DFT results

compound	symmetry	functional	ΔH_f [eV per atom]
IrRbS2	R-3m	r2SCAN+rVV10	-0.86
MnRhSb6	C2/m	r2SCAN	-0.24